## the gas-phase ligand exchange TaI5 + AlH3 → TaHI4 + AlH2I
transition-state theory with Eckart tunneling on CCSD(T)//ωB97X-D3(BJ) results
remark: not checked against measurements; in ωB97M-V at 300 °C it's limited by collisions, so only an upper bound; overstated, as the saddle lies below the reactants; its basis overbinds saddles with such heavy atoms, so the barrier is probably too low
log10(k∞/cm³ molecule⁻¹ s⁻¹) at 100 °C: -9.4
log10(k∞/cm³ molecule⁻¹ s⁻¹) at 200 °C: -9.3
log10(k∞/cm³ molecule⁻¹ s⁻¹) at 300 °C: -9.3
log10(k∞/cm³ molecule⁻¹ s⁻¹) at 400 °C: -9.3

## reaction 7/2 [Al(N(CH3)2)3]2(g) + TiF4(g) → Al3Ti(s) + 4 Al(N(CH3)2)2F(g) + 13 CH3NCH2(g) + 13/2 H2(g)
RPBE//rev-vdW-DF2 results
remark: this method missed its lab check, putting depositions too far uphill
electronic contribution to the reaction energy: 16.98 eV
thermodynamic driving force as ΔG of reaction at 200 °C, each gas at 1 bar: -0.27 eV
thermodynamic driving force as ΔG of reaction at 300 °C, each gas at 1 bar: -3.34 eV
thermodynamic driving force as ΔG of reaction at 400 °C, each gas at 1 bar: -6.41 eV

## amorphous Al2O3 between Pt(111) electrodes, Al atom (bonded to 3 O at 1.75 to 1.80 Å and 2 Pt at 2.55 to 2.73 Å; 2.2 Å into the amorphous Al2O3 from the electrode's outer plane) in a stack
LAK ΔSCF on r2SCAN geometries results
remark: atoms' shifts narrowly missed their lab check; one small model of the interface; the oxide's binding energies are probably too high
binding energy of the aluminum 2p core level from the Fermi energy, calibrated using one experimental line: 73.28 eV

## θ-Al2O3 [C2/m], N on O's site, charge 0, spin 1/2, on the O site with 3 Al at a mean 1.79 Å, about Cs symmetry, nucleus: O with 4 Al at 1.79 to 2.00 Å, 2.86 Å from the atom with the most spin, mean of 2 alike
PBEsol on HSE06 geometries results
isotropic hyperfine parameter a for ¹⁷O: -0.23 MHz
¹⁷O anisotropic hfi parameter (A∥ − a)/2: -1.39 MHz
¹⁷O NQCC: -0.86 MHz
Voronoi atomic spin population ρ: 0.006 electrons